Relaxed structures from a DFT study of N on O's site near the interface of amorphous Al2O3 on amorphous InGa3Zn2O8

They can include metastable forms and reference structures, such as a clean host or a free molecule. Learned potentials proposed many of the starting structures, and made any amorphous part.

A periodic cell (Al52Ga30In10NO157Zn20, charge +5), relaxed in r2SCAN:
270
Lattice="11 0 0 0 11 0 0 0 25.3497" pbc="T T T"
O 7.79 9.369 0.233
Ga 8.28 3.927 0.269
O 0.254 9.9 0.335
In 2.478 3.895 0.424
O 5.548 7.123 0.599
Zn 7.376 0.298 0.713
Zn 3.561 0.752 0.783
Ga 9.523 9.152 0.922
Ga 5.509 5.219 1.008
Ga 3.42 7.287 0.993
O 8.829 5.541 1.08
O 5.765 3.236 1.234
O 3.645 5.429 1.176
In 10.888 6.228 1.213
O 1.5 7.732 1.198
O 8.987 2.9 1.625
Zn 10.942 2.933 1.719
O 0.299 1.049 1.784
O 2.912 2.353 1.777
Zn 1.429 9.639 1.948
O 3.165 10.378 2.061
O 8.914 10.593 2.144
O 6.224 0.467 2.307
O 9.79 7.838 2.298
O 0.641 4.592 2.385
Ga 6.029 2.224 2.704
Zn 8.177 6.49 2.693
O 3.905 7.832 2.733
O 5.977 5.595 2.838
O 7.166 8.09 3.138
Ga 10.198 0.475 3.15
Zn 8.746 3.806 3.264
Ga 5.544 7.369 3.413
In 7.257 10.096 3.524
Ga 2.759 2.154 3.564
O 0.297 9.916 3.614
Ga 3.811 10.221 3.718
O 4.605 2.708 3.929
Ga 10.572 8.163 3.933
O 7.258 2.696 3.996
Zn 4.709 4.751 3.977
O 0.891 6.894 3.96
Ga 1.144 5 4.109
O 8.762 5.407 4.249
O 9.995 1.993 4.268
Zn 2.762 7.289 4.264
O 5.41 9.911 4.546
O 2.826 0.633 4.603
O 1.655 3.139 4.619
O 3.044 5.362 4.755
O 8.627 10.865 4.944
O 2.937 9.058 5.029
Zn 1.395 10.266 5.146
Ga 8.316 1.721 5.209
O 5.069 7.292 5.255
Ga 5.478 2.676 5.6
O 9.937 8.241 5.624
O 5.882 4.462 5.752
Zn 10.814 2.989 5.852
O 0.454 4.922 5.884
Ga 4.568 8.951 6.019
O 6.635 1.358 6.098
In 7.946 5.165 6.149
O 8.817 3.049 6.523
In 2.385 4.155 6.515
Zn 4.825 5.961 6.636
Zn 10.835 6.677 6.571
In 9.099 9.772 6.712
Zn 2.634 1.031 6.845
O 4.012 2.582 6.826
O 1.13 10.753 6.938
O 4.448 10.663 7.017
O 7.077 9.431 7.233
Ga 6.255 0.059 7.322
O 1.185 2.606 7.395
O 1.301 7.672 7.354
O 9.287 6.007 7.471
O 6.507 6.211 7.617
O 4.285 8.273 7.822
O 3.304 5.438 7.923
O 9.101 0.458 8.035
Ga 1.006 9.314 8.044
In 8.29 2.329 8.52
Zn 2.724 7.237 8.541
Ga 4.646 2.22 8.597
O 10.192 9.172 8.559
O 6.284 1.353 8.728
In 6.309 8.074 8.73
Ga 3.971 10.039 8.772
O 3.395 0.97 8.998
Ga 0.662 2.719 9.149
Ga 6.223 5.149 9.098
Zn 9.335 5.133 9.127
O 4.913 3.836 9.333
O 7.648 4.136 9.351
O 2.256 9.63 9.442
O 10.009 3.321 9.642
O 5.559 9.836 9.704
Ga 9.811 10.959 9.741
Ga 3.482 4.87 9.816
O 5.06 6.441 9.844
Ga 9.541 8.033 9.923
O 0.348 1.054 9.979
O 1.755 4.086 9.96
O 7.811 7.456 10.015
Zn 2.159 0.498 10.399
O 1.959 7.261 10.425
O 8.383 1.064 10.518
O 10.106 6.356 10.464
Zn 6.494 0.325 10.565
O 9.843 9.519 11.011
In 0.924 5.64 11.128
O 4.1 2.738 11.475
Ga 4.662 6.946 11.578
Ga 2.018 8.768 11.596
N 3.094 2.076 11.691
In 9.347 2.499 11.671
O 3.543 5.394 11.703
Zn 8.178 6.31 11.731
O 3.839 8.512 11.998
O 1.963 10.593 12.097
O 5.545 0.573 12.225
O 8.58 4.419 12.253
O 6.214 6.767 12.507
O 0.129 2.724 12.762
O 2.635 2.165 12.858
Ga 9.934 9.296 12.903
O 10.24 0.32 12.983
Ga 0.994 0.921 13.035
Zn 4.5 4.378 13.014
O 8.657 7.817 13.009
O 0.662 8.317 12.953
Zn 4.667 9.952 13.005
O 0.458 5.544 13.115
Ga 6.251 1.689 13.455
O 6.094 3.522 13.507
O 8.138 2.016 13.689
Ga 6.956 7.957 13.739
Al 7.853 3.978 13.798
Al 10.972 4.056 13.876
O 6.433 9.719 13.972
Al 0.729 6.979 14.13
O 3.439 9.149 14.64
Ga 9.362 0.676 14.696
O 9.57 9.76 14.711
O 1.73 0.719 14.83
O 9.473 4.166 14.813
O 7.437 5.466 14.776
O 4.248 5.463 14.879
O 2.198 6.62 14.999
O 5.499 1.177 15.141
O 5.735 7.396 15.225
Al 3.814 7.454 15.18
O 1.06 3.961 15.258
O 10.441 6.987 15.337
Al 2.202 10.111 15.405
Al 6.373 10.644 15.474
O 3.241 3.048 15.565
Al 2.654 4.836 15.594
Al 5.864 5.553 15.635
Al 8.909 6.088 15.644
Al 1.522 2.273 15.732
O 10.478 1.846 15.788
O 7.953 0.236 15.994
Al 9.954 8.64 15.999
O 8.307 7.802 16.123
O 0.749 9.324 16.068
Al 4.776 2.483 16.187
Al 9.631 3.323 16.474
O 5.819 3.897 16.463
O 5.7 9.54 16.641
Al 6.665 7.96 16.792
O 3.803 7.648 17.02
O 8.062 2.688 17.131
O 8.935 4.986 17.078
O 2.927 10.367 17.129
O 6.556 6.127 17.294
O 2.45 5.128 17.382
O 1.621 2.189 17.55
Al 7.239 4.261 17.489
Al 7.957 1.004 17.584
Al 4.264 9.265 17.592
O 4.369 1.752 17.741
Al 0.994 9.447 17.805
O 10.544 3.336 18.106
Al 2.735 6.741 18.111
O 10.194 8.976 18.145
Al 2.778 0.931 18.158
O 6.564 0.379 18.429
O 9.476 0.675 18.449
Al 1.195 4.251 18.369
O 1.43 7.876 18.371
Al 0.025 1.618 18.49
O 6.869 8.332 18.53
O 1.03 0.017 18.604
O 0.148 5.654 18.598
Al 9.476 4.972 18.992
Al 7.256 6.634 19.024
Al 10.731 7.326 19.068
O 7.539 4.612 19.196
O 9.001 6.739 19.17
Al 5.234 1.354 19.308
O 4.582 9.231 19.356
Al 9.522 10.159 19.407
Al 6.444 9.802 19.589
O 3.511 6.587 19.677
O 3.421 0.756 19.781
O 1.959 4.105 20.011
O 0.611 1.795 20.172
O 6.063 2.66 20.233
O 5.974 6.247 20.172
O 8.059 10.087 20.287
Al 1.075 0.05 20.538
Al 6.176 4.481 20.606
Al 4.899 7.62 20.56
O 2.143 9.634 20.625
O 5.635 0.192 20.674
O 9.87 4.58 20.687
Al 3.011 5.345 20.819
O 0.168 7.393 20.768
O 10.531 10.237 20.801
Al 3.853 10.281 20.841
O 6.264 8.672 21.189
Al 1.369 2.919 21.256
O 4.409 4.411 21.372
Al 6.658 1.54 21.639
Al 0.11 5.714 21.609
Al 1.724 8.086 21.566
O 3.692 8.23 21.786
O 1.9 6.192 21.889
Al 7.619 9.542 21.938
O 8.327 2.26 22
Al 8.89 4.109 22.119
O 7.232 4.771 22.063
O 1.038 0.38 22.307
O 2.729 2.351 22.266
O 0.536 3.941 22.396
Al 10.642 10.164 22.65
O 3.911 10.846 22.604
Al 4.18 3.256 22.695
O 9.119 9.016 22.742
O 7.022 0.03 22.801
O 5.654 2.315 22.904
O 9.834 5.892 22.85
Al 2.498 0.769 23.124
O 0.859 8.803 23.056
O 5.038 6.376 23.184
Al 6.588 5.725 23.422
Al 4.246 7.875 23.443
Al 8.758 1.704 23.645
Al 9.3 7.409 23.554
Al 5.395 10.793 23.611
O 9.319 3.546 23.932
O 10.041 0.507 23.956
O 7.595 7.098 23.956
O 5.477 9.07 24.029
Al 0.083 3.97 24.077
O 4.062 3.416 24.447
O 2.939 7.999 24.619
O 2.142 0.524 24.79
Al 5.735 2.571 24.813
O 6.64 4.559 24.802
Al 1.1 8.395 24.809
O 7.541 1.927 24.921
O 5.181 0.805 25.041
O 0.919 5.191 25.004
O 10.302 7.717 24.984
Al 6.633 8.164 25.041
O 0.6 2.62 25.099
Al 0.435 0.759 25.313

A periodic cell (Al52Ga30In10NO157Zn20, charge +3), relaxed in r2SCAN:
270
Lattice="11 0 0 0 11 0 0 0 25.3497" pbc="T T T"
Ga 8.245 3.937 0.242
O 7.806 9.384 0.188
O 5.457 7.076 0.336
O 0.236 9.894 0.315
In 2.435 3.878 0.434
Zn 7.441 0.326 0.732
Zn 3.548 0.73 0.781
Ga 9.512 9.151 0.925
Ga 5.474 5.224 0.96
O 8.788 5.564 1.006
Ga 3.357 7.269 0.987
O 3.614 5.421 1.146
O 5.781 3.261 1.205
In 10.861 6.215 1.215
O 1.467 7.729 1.175
O 8.955 2.918 1.594
Zn 10.899 2.893 1.749
O 0.269 1.017 1.789
O 2.91 2.334 1.754
Zn 1.393 9.646 1.952
O 3.151 10.335 2.02
O 8.901 10.604 2.107
O 6.213 0.461 2.26
O 0.65 4.556 2.321
O 9.761 7.832 2.28
Ga 6.019 2.215 2.669
Zn 8.131 6.485 2.656
O 3.908 7.831 2.675
O 5.971 5.648 2.752
O 7.114 8.136 2.965
Ga 10.165 0.448 3.191
Zn 8.748 3.792 3.273
Ga 5.532 7.405 3.412
In 7.233 10.113 3.523
Ga 2.754 2.138 3.55
O 0.28 9.892 3.606
Ga 3.778 10.2 3.694
O 0.882 6.873 3.844
O 4.6 2.687 3.879
O 7.257 2.675 3.947
Zn 4.734 4.741 3.916
Ga 10.557 8.126 3.925
Ga 1.155 4.981 4.052
O 9.978 2.045 4.216
O 8.74 5.432 4.199
Zn 2.752 7.266 4.219
O 5.381 9.886 4.509
O 2.789 0.599 4.557
O 1.643 3.123 4.584
O 3.029 5.347 4.583
O 8.697 10.875 4.86
O 2.918 9.023 4.998
Ga 8.313 1.728 5.196
O 5.086 7.31 5.223
Zn 1.37 10.224 5.164
Ga 5.485 2.658 5.556
O 5.902 4.448 5.642
O 9.973 8.227 5.627
Zn 10.791 3.009 5.844
O 0.446 4.933 5.817
O 6.624 1.3 6.012
Ga 4.538 8.952 6.027
In 7.954 5.187 6.131
O 8.791 3.068 6.492
In 2.385 4.151 6.461
Zn 4.849 5.926 6.546
Zn 10.87 6.662 6.603
In 9.122 9.787 6.694
Zn 2.606 1.016 6.849
O 4.008 2.543 6.753
O 1.164 10.681 6.968
O 4.432 10.681 7.011
O 7.079 9.427 7.167
Ga 6.255 0.055 7.309
O 1.158 2.59 7.351
O 9.295 6.021 7.464
O 1.321 7.589 7.468
O 6.514 6.212 7.564
O 3.402 5.4 7.696
O 4.247 8.309 7.82
O 9.065 0.484 8.006
Ga 1.038 9.245 8.102
Ga 4.633 2.221 8.511
In 8.258 2.377 8.525
Zn 2.831 7.024 8.551
O 10.192 9.197 8.565
O 6.277 1.381 8.676
In 6.317 8.089 8.693
Ga 3.951 10.041 8.782
O 3.383 0.999 9.026
Ga 0.607 2.709 9.099
Ga 6.122 5.189 9.062
Zn 9.266 5.156 9.121
O 4.862 3.83 9.315
O 7.571 4.19 9.365
O 2.232 9.669 9.517
O 9.975 3.354 9.623
O 5.57 9.872 9.672
Ga 9.773 10.965 9.712
O 5.096 6.568 9.795
Ga 9.497 8.068 9.904
O 0.284 1.081 9.993
O 1.694 4.037 9.99
O 7.777 7.492 10.056
Ga 3.47 4.357 10.335
Zn 2.106 0.559 10.403
O 2.025 7.257 10.446
Zn 6.499 0.353 10.536
O 8.369 1.081 10.517
O 10.057 6.388 10.473
O 9.817 9.531 11.024
In 0.885 5.684 11.069
Ga 4.548 7.059 11.45
Ga 1.979 8.824 11.521
O 3.969 2.864 11.559
In 9.431 2.471 11.666
Zn 8.285 6.274 11.699
N 2.966 2.14 11.811
O 3.58 5.451 11.831
O 3.808 8.63 11.955
O 1.906 10.62 12.094
O 5.534 0.652 12.196
O 8.652 4.409 12.288
O 5.97 6.691 12.61
O 0.232 2.693 12.822
O 0.64 8.321 12.946
Ga 9.902 9.28 12.892
Zn 4.676 10.024 12.927
O 10.207 0.342 13
O 2.808 1.915 13.018
O 8.572 7.788 13.009
Ga 0.985 0.886 13.104
Zn 4.897 4.908 13.128
O 0.502 5.532 13.1
Ga 6.224 1.762 13.435
O 6.149 3.585 13.529
O 8.132 2.026 13.736
Ga 6.868 7.926 13.702
Al 7.914 3.963 13.827
Al 0.025 4.06 13.889
O 6.398 9.717 13.929
Al 0.769 6.97 14.099
Ga 9.346 0.682 14.699
O 3.441 9.123 14.693
O 9.572 9.743 14.702
O 9.519 4.168 14.83
O 7.457 5.446 14.832
O 1.706 0.687 14.913
O 4.293 5.517 15.034
O 2.22 6.607 15.01
O 5.504 1.204 15.135
Al 3.836 7.447 15.241
O 1.065 3.975 15.321
O 10.465 6.968 15.298
O 5.798 7.411 15.282
Al 2.199 10.08 15.444
Al 6.367 10.656 15.425
O 3.244 3.062 15.619
Al 2.672 4.846 15.647
Al 8.944 6.078 15.66
O 10.491 1.833 15.821
Al 1.533 2.272 15.766
Al 5.916 5.573 15.753
O 7.949 0.215 15.987
Al 9.995 8.614 15.96
O 0.745 9.289 16.118
Al 4.783 2.483 16.214
O 8.379 7.785 16.2
Al 9.663 3.319 16.482
O 5.832 3.891 16.537
O 5.737 9.569 16.628
Al 6.722 8.003 16.809
O 8.092 2.665 17.114
O 8.96 4.974 17.095
O 3.855 7.655 17.077
O 2.913 10.356 17.15
O 2.495 5.149 17.446
O 6.604 6.133 17.357
Al 7.285 4.221 17.518
Al 7.962 0.985 17.576
O 1.631 2.204 17.59
Al 4.3 9.303 17.586
O 4.368 1.715 17.754
Al 1.022 9.419 17.858
O 10.548 3.331 18.128
Al 2.773 0.917 18.19
Al 2.834 6.752 18.213
O 10.24 8.953 18.236
O 9.478 0.652 18.449
Al 1.213 4.247 18.378
O 1.479 7.846 18.418
O 6.583 0.398 18.454
Al 0.02 1.61 18.491
O 6.895 8.355 18.545
O 1.032 0.021 18.612
O 0.155 5.641 18.611
Al 9.493 4.951 19.009
Al 7.276 6.667 19.032
Al 10.751 7.311 19.092
O 7.596 4.532 19.218
O 9.014 6.717 19.208
Al 5.223 1.317 19.324
O 4.597 9.421 19.299
Al 9.516 10.146 19.423
Al 6.409 9.786 19.605
O 3.394 0.778 19.833
O 3.58 6.569 19.797
O 1.953 4.087 20.036
O 0.577 1.789 20.185
O 6.047 2.647 20.231
O 6.06 6.187 20.195
O 8.046 10.079 20.294
Al 1.07 0.052 20.538
Al 6.231 4.43 20.587
O 2.106 9.615 20.598
O 5.662 0.202 20.717
O 9.898 4.565 20.704
Al 3.002 5.303 20.85
O 0.181 7.369 20.796
Al 3.835 10.214 20.829
O 10.515 10.256 20.821
Al 5.042 7.358 21.046
O 6.285 8.657 21.228
Al 1.344 2.9 21.269
O 4.425 4.402 21.409
Al 6.668 1.53 21.616
Al 0.122 5.703 21.635
Al 1.731 8.085 21.572
O 3.681 8.339 21.827
O 1.919 6.185 21.926
Al 7.638 9.56 21.947
O 8.325 2.261 21.977
Al 8.903 4.102 22.124
O 7.241 4.749 22.07
O 1.037 0.375 22.307
O 2.708 2.342 22.277
O 0.539 3.936 22.417
O 3.908 10.856 22.598
Al 4.172 3.211 22.684
O 9.13 9.016 22.74
Al 10.643 10.169 22.653
O 7.074 0.054 22.823
O 9.817 5.888 22.848
O 5.147 6.604 22.799
O 5.639 2.262 22.896
Al 2.494 0.755 23.125
O 0.856 8.807 23.054
Al 6.587 5.763 23.372
Al 9.298 7.41 23.545
Al 4.243 7.989 23.496
Al 8.724 1.678 23.622
Al 5.404 10.875 23.587
O 10.027 0.508 23.946
O 9.306 3.533 23.918
O 7.58 7.127 23.919
O 5.483 9.151 24.043
Al 0.065 3.951 24.091
O 4.056 3.455 24.423
O 2.91 7.98 24.607
O 6.583 4.588 24.732
O 2.122 0.511 24.786
Al 5.714 2.584 24.807
Al 1.066 8.391 24.804
O 7.52 1.943 24.903
O 5.142 0.845 25.03
O 0.897 5.192 24.986
O 10.292 7.707 24.972
Al 6.639 8.201 25.02
O 0.585 2.605 25.104
Al 0.42 0.751 25.321

A periodic cell (Al52Ga30In10NO157Zn20, charge +4, net moment 1 μB), relaxed in r2SCAN:
270
Lattice="11 0 0 0 11 0 0 0 25.3497" pbc="T T T"
O 7.789 9.384 0.236
Ga 8.287 3.942 0.282
O 0.245 9.91 0.329
In 2.479 3.909 0.442
O 5.55 7.133 0.607
Zn 7.38 0.323 0.732
Zn 3.561 0.757 0.789
Ga 9.52 9.159 0.931
Ga 5.505 5.227 1.034
Ga 3.419 7.307 1.002
O 8.837 5.553 1.087
O 3.643 5.449 1.169
In 10.897 6.237 1.23
O 1.496 7.742 1.198
O 5.761 3.245 1.255
O 9.016 2.91 1.616
Zn 10.964 2.933 1.727
O 0.303 1.046 1.792
O 2.925 2.358 1.781
Zn 1.409 9.658 1.951
O 3.18 10.318 1.992
O 8.914 10.611 2.144
O 6.218 0.488 2.314
O 9.793 7.849 2.302
O 0.673 4.59 2.375
Ga 6.017 2.243 2.745
Zn 8.178 6.483 2.711
O 3.902 7.83 2.745
O 5.976 5.605 2.854
O 7.176 8.093 3.118
Ga 10.191 0.49 3.167
Zn 8.78 3.794 3.276
Ga 5.549 7.387 3.426
In 7.258 10.103 3.514
Ga 2.778 2.162 3.574
O 0.284 9.922 3.614
Ga 3.811 10.168 3.663
O 0.88 6.882 3.946
Ga 10.573 8.165 3.945
O 4.608 2.716 3.979
O 7.291 2.712 3.974
Zn 4.749 4.767 4.05
Ga 1.158 4.981 4.113
O 9.979 2.005 4.282
O 8.756 5.402 4.263
Zn 2.755 7.268 4.28
O 2.849 0.596 4.517
O 5.409 9.839 4.482
O 1.651 3.118 4.624
O 3.031 5.349 4.756
O 8.602 10.884 4.947
O 2.936 9.04 5.019
Zn 1.435 10.297 5.115
Ga 8.272 1.738 5.226
O 5.071 7.259 5.256
O 9.907 8.234 5.625
Ga 5.359 2.668 5.723
O 5.846 4.446 5.801
Zn 10.778 2.991 5.876
O 0.44 4.91 5.87
Ga 4.581 8.932 5.999
O 6.589 1.376 6.108
In 7.923 5.155 6.161
In 2.362 4.151 6.542
O 8.782 3.045 6.551
Zn 10.813 6.657 6.568
Zn 4.803 5.984 6.706
In 9.071 9.779 6.707
Zn 2.537 1.055 6.946
O 3.91 2.567 6.901
O 1.042 10.76 6.889
O 4.472 10.619 6.961
O 7.062 9.446 7.248
Ga 6.237 0.08 7.349
O 1.116 2.606 7.407
O 1.267 7.652 7.352
O 9.296 5.951 7.483
O 6.535 6.255 7.599
O 4.283 8.232 7.8
O 3.236 5.501 7.915
O 9.024 0.462 8.043
Ga 0.959 9.308 7.985
In 8.243 2.339 8.565
Zn 2.676 7.282 8.602
O 10.159 9.181 8.557
Ga 3.95 9.998 8.7
O 6.23 1.352 8.774
Ga 4.558 2.193 8.833
In 6.301 8.093 8.758
O 3.299 0.867 8.869
O 4.954 3.943 9.062
Ga 6.284 5.213 9.101
Ga 0.647 2.688 9.179
Zn 9.366 5.11 9.155
O 2.24 9.551 9.349
O 7.665 4.156 9.412
O 10.001 3.287 9.69
Ga 3.495 4.82 9.749
O 5.505 9.835 9.704
Ga 9.764 10.945 9.729
O 1.72 4.119 9.871
O 5.107 6.472 9.867
Ga 9.55 8.023 9.931
O 0.313 1 9.956
O 7.826 7.444 10.008
Zn 2.099 0.349 10.353
O 8.361 1.05 10.55
O 10.126 6.352 10.478
O 1.968 7.255 10.503
Zn 6.463 0.306 10.578
O 4.045 2.585 10.854
O 9.829 9.519 11.016
In 0.942 5.6 11.131
N 2.994 1.916 11.335
O 3.587 5.263 11.639
Ga 4.701 6.816 11.643
In 9.398 2.447 11.707
Zn 8.203 6.3 11.749
Ga 2.058 8.69 11.729
O 3.865 8.376 12.128
O 2.011 10.524 12.127
O 5.523 0.542 12.236
O 8.609 4.387 12.261
O 6.295 6.769 12.504
O 2.862 2.171 12.643
Zn 4.348 3.762 12.594
O 0.218 2.741 12.759
Ga 9.96 9.318 12.896
O 10.336 0.356 12.993
Ga 1.131 0.974 13.007
O 8.693 7.823 13.027
O 0.653 8.316 13.002
Zn 4.651 9.928 13.029
O 0.457 5.545 13.117
O 6.04 3.464 13.413
Ga 6.274 1.63 13.459
O 8.149 2.001 13.703
Ga 6.98 7.984 13.731
Al 7.818 3.96 13.773
Al 10.984 4.057 13.884
O 6.461 9.747 13.977
Al 0.711 6.967 14.147
Ga 9.412 0.687 14.695
O 3.449 9.154 14.676
O 9.571 9.778 14.694
O 1.787 0.752 14.817
O 9.476 4.153 14.81
O 7.433 5.432 14.778
O 2.164 6.65 15.025
O 4.225 5.575 15.055
O 5.525 1.18 15.16
Al 3.819 7.434 15.201
O 5.785 7.431 15.218
O 1.061 3.983 15.282
O 10.431 6.988 15.352
Al 2.208 10.13 15.407
O 3.253 3.071 15.54
Al 6.403 10.652 15.487
Al 2.663 4.871 15.609
Al 5.865 5.571 15.633
Al 8.901 6.087 15.639
Al 1.545 2.296 15.729
O 10.506 1.851 15.802
O 7.986 0.24 16.008
Al 9.952 8.651 15.98
O 8.318 7.812 16.135
O 0.737 9.365 16.074
Al 4.786 2.501 16.171
O 5.846 3.895 16.446
Al 9.65 3.335 16.472
O 5.714 9.563 16.655
Al 6.67 7.974 16.788
O 3.815 7.675 17.043
O 8.085 2.699 17.14
O 8.946 4.998 17.08
O 2.931 10.389 17.134
O 6.568 6.137 17.296
O 2.442 5.143 17.405
O 1.636 2.194 17.546
Al 7.25 4.271 17.481
Al 7.975 1.018 17.587
Al 4.271 9.289 17.591
O 4.381 1.774 17.734
Al 0.99 9.463 17.81
O 10.561 3.35 18.109
Al 2.742 6.761 18.113
Al 2.792 0.948 18.154
O 10.198 8.993 18.169
O 6.58 0.4 18.436
Al 1.191 4.279 18.381
O 1.429 7.891 18.372
O 9.489 0.693 18.464
Al 0.042 1.632 18.486
O 6.868 8.344 18.534
O 1.037 0.028 18.617
O 0.141 5.674 18.614
Al 9.472 4.99 18.997
Al 7.253 6.645 19.019
Al 10.727 7.347 19.075
O 7.54 4.624 19.194
O 8.996 6.755 19.183
Al 5.246 1.376 19.302
O 4.586 9.255 19.361
Al 9.528 10.178 19.418
Al 6.449 9.817 19.589
O 3.51 6.607 19.686
O 3.434 0.781 19.778
O 1.957 4.124 20.023
O 0.62 1.81 20.175
O 6.065 2.68 20.24
O 5.974 6.263 20.175
O 8.063 10.098 20.294
Al 1.078 0.066 20.544
Al 6.178 4.499 20.61
Al 4.899 7.639 20.56
O 2.154 9.655 20.637
O 5.642 0.213 20.675
O 9.87 4.591 20.691
Al 3.012 5.363 20.826
O 0.172 7.411 20.775
Al 3.863 10.311 20.838
O 10.534 10.254 20.814
O 6.263 8.69 21.194
Al 1.371 2.934 21.263
O 4.409 4.428 21.378
Al 6.656 1.557 21.646
Al 0.11 5.729 21.611
Al 1.73 8.103 21.573
O 3.693 8.231 21.795
O 1.898 6.205 21.897
Al 7.619 9.556 21.943
O 8.327 2.276 22.007
Al 8.892 4.128 22.127
O 7.232 4.787 22.071
O 1.041 0.399 22.313
O 2.734 2.367 22.273
O 0.534 3.953 22.402
O 3.917 10.862 22.605
Al 4.183 3.274 22.705
O 9.118 9.029 22.748
Al 10.644 10.179 22.659
O 7.02 0.044 22.805
O 9.827 5.908 22.845
O 5.657 2.336 22.912
Al 2.503 0.783 23.129
O 0.861 8.819 23.061
O 5.039 6.38 23.199
Al 6.589 5.732 23.439
Al 4.248 7.88 23.451
Al 9.297 7.421 23.56
Al 5.397 10.802 23.62
Al 8.757 1.721 23.652
O 9.322 3.561 23.937
O 10.04 0.523 23.957
O 7.595 7.108 23.966
O 5.478 9.079 24.034
Al 0.088 3.973 24.085
O 4.062 3.428 24.456
O 2.938 8.009 24.622
O 2.141 0.531 24.791
Al 5.735 2.587 24.83
O 6.643 4.566 24.817
Al 1.098 8.404 24.814
O 7.542 1.94 24.928
O 5.18 0.82 25.042
O 0.917 5.199 25.008
O 10.303 7.723 24.986
O 0.606 2.623 25.101
Al 6.633 8.175 25.053
Al 0.436 0.766 25.318
